{"formula": "(010) orthorhombic HfTiN surface", "sg": "Cmmm", "case": "terminated by a half-occupied layer of Hf, with Hf beneath", "xc": "DFT-r2SCAN", "electron work function [eV]": 3.82}
{"formula": "RuIr3O8", "sg": "Immm", "case": "(011) surface, ending in 2 O over 2 Ir", "xc": "DFT-r2SCAN", "electron work function [eV]": 6.03}
{"formula": "SiO2", "sg": "Cc", "case": "B on Si's site, site 4a at 0 0.13 0", "xc": "r2SCAN with HSE06 band edges", "remark": "further charges may be stable", "trap level Et − Ev (−1/0) [eV]": 3.16, "trap depth Ec − Et (−1/0) [eV]": 4.34}
{"formula": "(210) orthorhombic Zr2Sn surface", "sg": "Pnma", "case": "Sn-terminated, with 2 Zr beneath", "xc": "DFT-r2SCAN", "half the trace of the surface stress tensor (tensile positive) [N/m]": 2.2}
{"formula": "pectolite (NaCa2Si3O8(OH))", "case": "O vacancy, Wyckoff position 2i (0.04, 0.99, 0.19)", "xc": "DD-RSH-CAM", "remark": "further charges may be stable", "trap level Et − Ev (0/+2) [eV]": 4.51, "trap depth Ec − Et (0/+2) [eV]": 4.76}
{"formula": "orthorhombic yttrium trifluoride", "sg": "Pnma", "case": "interstitial Y", "xc": "DFT-HSE06", "ZPL energy for hole capture by the +2 charge state [eV]": 7.01, "dFC (hole capture, initial charge state +2) [eV]": 1.87, "mean energy of the phonons coupled to hole capture by a centre of charge +2 [meV]": 42, "S (Huang–Rhys, lower bound) for h⁺ capture at q = +2": 44.2, "classical barrier for nonradiative hole capture in charge state +2 [eV]": 3.53, "peak emission energy Eem for hole capture at charge +2 (if radiative) [eV]": 5.14}
{"formula": "(110) stannite-type CuZn2GaSe4 surface", "case": "CuGaSe2-terminated, with Zn2Se2 beneath, from the bulk band edges", "xc": "DFT-HSE06", "ionisation energy [eV]": 5.82}
{"formula": "(10-1) monoclinic C6H8KN5O2 surface", "sg": "C2/c", "case": "terminated by a half-occupied layer of K, with 2 H beneath, from the bulk band edges", "xc": "r2SCAN+rVV10", "ionisation energy [eV]": 5.83}
{"formula": "triclinic CuZn3InS5", "sg": "P1", "case": "F-for-S substitution, site at 0.37 0.2 0.4, multiplicity 1, Wyckoff letter a", "xc": "DFT-HSE06", "trap level Et − Ev (0/+1) [eV]": 2.14, "trap depth Ec − Et (0/+1) [eV]": 0.03}
{"formula": "tetragonal Ba4Sn3O10", "sg": "I4/mmm", "case": "N-for-O substitution, Wyckoff 4c, x = 0, y = 0.5, z = 0", "xc": "r2SCAN with HSE06 band edges", "no. of unpaired electrons for defect charge +1": 2, "no. of unpaired electrons for defect charge 0": 1, "no. of unpaired electrons for defect charge -1": 0.00}
{"formula": "cubic NaPrTe2", "sg": "Fd-3m", "case": "interstitial Na, growth conditions giving the lowest defect formation energy", "xc": "r2SCAN+rVV10 with HSE06 band edges", "formation energy ΔEf with the Fermi level at the center of the bandgap [eV]": -0.14}
{"formula": "orthorhombic strontium hafnate", "sg": "Pnma", "case": "Co-for-Hf substitution", "xc": "r2SCAN with HSE06 band edges", "zero-phonon line for electron capture in charge state 0 [eV]": 4.05, "relaxation energy for electron capture in charge state 0 [eV]": 0.71, "avg. phonon energy (e⁻ capture at q = 0) [meV]": 71, "S (Huang–Rhys, lower bound) for e⁻ capture at q = 0": 9.9, "classical energy barrier to non-radiative electron capture by the defect in charge state 0 [eV]": 3.94, "luminescence peak if a centre of charge 0 captures an electron radiatively [eV]": 3.34}